an O vacancy with added Cl near the interface of amorphous SiO2 on amorphous InGaZnO4 (model 2), 3.2 Å into the amorphous InGaZnO4 from interface 1 | HSE06 (remark: one site in one model; a nearby site is lower; a lower state of another sort isn't counted; a lower structure may be missing; not checked against measurements) | passivation reaction energy (negative if exothermic) exchanging atoms with Cl2 molecules (Fermi level at mid-gap of amorphous InGaZnO4) -1.35 eV | passivation reaction energy (negative if exothermic) from HCl, releasing 1/2 H2 (Fermi level at mid-gap of amorphous InGaZnO4) -0.37 eV
O-deficient site (V_O) with added Cl close to the a-Al₂O₃/a-InGaZnO₄ interface, 2.4 Å into the amorphous InGaZnO4 from interface 1 | r²SCAN (remark: one site in one model; a nearby site is lower; a lower state of another sort isn't counted; a lower structure may be missing; not checked against measurements) | passivation reaction energy (negative if exothermic) exchanging atoms with Cl2 molecules (Fermi level at mid-gap of amorphous InGaZnO4) -1.51 eV | passivation reaction energy (negative if exothermic) from HCl, releasing 1/2 H2 (Fermi level at mid-gap of amorphous InGaZnO4) -0.54 eV
Si dangling bond (backed by three O) with added Cl near the interface of SiO2 on Si(110), 4.3 Å into the amorphous SiO2 from interface 2 | HISS (remark: one site in one model; the site was built around H, so may be tight; a lower structure may be missing; not checked against measurements) | passivation reaction energy (negative if exothermic) exchanging atoms with Cl2 molecules (Fermi level at mid-gap of Si) -3.18 eV | passivation reaction energy (negative if exothermic) from HCl, releasing 1/2 H2 (Fermi level at mid-gap of Si) -2.16 eV